First-principles data

Within rev-vdW-DF2, CH3CCH adsorbate on RuAl(100), Al-terminated (remark: the program warned about an electronic state) is found to have a smallest bond length between C of the adsorbate and Al of the surface of 2.00 angstrom, a longest C-H bond length in the adsorbate of 1.11 angstrom and a max. C-C bond length (adsorbate) of 1.50 angstrom.

CH adspecies on the Al termination of CuAl2(001) (theta phase) was studied in rev-vdW-DF2, where its smallest bond length between C of the adsorbate and Al of the surface equals 1.98 angstrom and its r(C–H) within the adsorbate equals 1.10 angstrom.